Simulation summary

DFT-r2SCAN predicts that Bi<sub>2</sub>RhSc<sub>6</sub> in P-62m has a nearest neighbours (Sc–Rh) of 2.70 Å and a nearest neighbours (Sc–Bi) of 3.06 Å.

DFT-r2SCAN gives NpBaCsO<sub>4</sub> in I4mm a nearest neighbours (Np–O) of 1.99 Å, a nearest neighbours (Ba–O) of 2.81 Å and a nearest neighbours (Cs–O) of 2.81 Å.

DFT-r2SCAN gives Co<sub>7</sub>Fe in P4/mmm a nearest neighbours (Co–Co) of 2.42 Å and a nearest neighbours (Fe–Co) of 2.44 Å.

DFT-r2SCAN predicts that Pd3Ag4Au in Immm has a nearest neighbours (Pd–Ag) of 2.75 Å and a nearest neighbours (Pd–Au) of 2.78 Å.

DFT-r2SCAN predicts that LiCr2N3 in Cmcm has a nearest neighbours (Cr–N) of 1.78 Å and a nearest neighbours (Li–N) of 2.05 Å.

DFT-r2SCAN gives LaAu2Al4Si in P4/nmm a nearest neighbours (Au–Si) of 2.48 Å, a nearest neighbours (Au–Al) of 2.57 Å and a nearest neighbours (La–Si) of 3.29 Å.

DFT-r2SCAN predicts that In<sub>5</sub>AuSr<sub>2</sub> in Cmcm has a nearest neighbours (Au–In) of 2.70 Å, a nearest neighbours (In–In) of 2.91 Å and a nearest neighbours (Sr–In) of 3.40 Å.

DFT-r2SCAN predicts that La2Rh2Ir5 in R-3m has a nearest neighbours (Rh–Ir) of 2.62 Å, a nearest neighbours (Ir–Ir) of 2.66 Å, a nearest neighbours (La–Ir) of 3.08 Å and a nearest neighbours (La–Rh) of 3.09 Å.